Simulation summary

When Ga replacing Au (Ga(Au)) (site 4 of 4) in Au9CuIn2 intermetallic (space group P4/mmm) (1 of 18 replaced) is calculated with MACE-MPA-0 (machine-learned potential), the ΔE_sub is -0.2 eV. We ran DFT-HSE06 on Au replacing Al (Au(Al)) (site 1 of 3) in WAl5 intermetallic (space group P6_322) (1 of 30 replaced) and found that its ΔE_sub is 1.1 eV. We ran PBEsol+D3 on Ge replacing Al (Ge(Al)) in purple plague (AuAl2) (1 of 16 replaced) and found that its ΔE_sub is 0.7 eV. When Si substituting for Ge (3-fold site) in La2Pt2Ge3 (space group P21/m) (1 in 12) is calculated with DFT-PBEsol, the ΔE_sub is 0.0 eV. We ran DFT (LDA) on Cl replacing Te (Cl(Te)) (3-fold site) in AsTe2 (space group C2/m) (1 of 24 replaced) and found that its ΔE_sub is -1.0 eV. When vanadium replacing Si in thortveitite (scandium disilicate) (space group C2/m) (1 of 8 replaced) is calculated with BEEF-vdW (remark: doubtful: it includes the strain energy of another functional's geometry), the ΔE_sub is 1.9 eV. We ran DFT-r2SCAN on Al replacing Co (Al(Co)) in Fe7Co intermetallic (space group Pmmm) (1 of 4 replaced) (remark: doubtful: it includes the strain energy of another functional's geometry) and found that its ΔE_sub is -0.2 eV. We ran DFT-HSE06 on Mg replacing Ca (Mg(Ca)) (16-fold site) in Ca3Pt2Ga9 intermetallic (space group C2/m) (1 of 6 replaced) and found that its ΔE_sub is 1.7 eV. When In substituting for Ti in B11 TiAg (space group P4/nmm) (1 in 16) is calculated with DFT-r2SCAN, the ΔE_sub is 0.2 eV. We ran DFT (LDA) on Si substituting for Al (next to 4 P) in InAl3P3Sb (space group R3m) (1 in 12) (remark: doubtful: it includes the strain energy of another functional's geometry) and found that its ΔE_sub is 1.8 eV. When Cd replacing Zn (Cd(Zn)) in zinc bismuth manganese oxide (ZnBi2MnO6) (space group R3) (1 of 4 replaced) is calculated with DFT-r2SCAN, the ΔE_sub is 1.1 eV. We ran DFT-HSE06 on vanadium replacing Si in ε-FeSi-type nickel monosilicide (1 of 16 replaced) (remark: doubtful: it includes the strain energy of another functional's geometry) and found that its ΔE_sub is -0.3 eV. We ran PET-OMat-S (machine-learned potential) on S replacing I (S(I)) (next to 3 Mg) in magnesium vanadium iodide (Mg2VI6) (space group P-1) (1 of 24 replaced) (remark: doubtful: it includes the strain energy of another functional's geometry) and found that its ΔE_sub is 0.3 eV. When Ag replacing Mn (Ag(Mn)) in tau-manganese aluminum (1 of 16 replaced) is calculated with r2SCAN+rVV10, the ΔE_sub is 1.1 eV. We ran DFT-HSE06 on N substituting for O in BaZnOS (space group P3m1) (1 in 9) (remark: doubtful: it includes the strain energy of another functional's geometry) and found that its ΔE_sub is 5.6 eV. We ran r2SCAN+D3(BJ) on Pt replacing Se (Pt(Se)) (site 1 of 3) in hafnium triselenide (HfSe3) (space group P2_1/m) (1 of 24 replaced) and found that its ΔE_sub is 1.3 eV.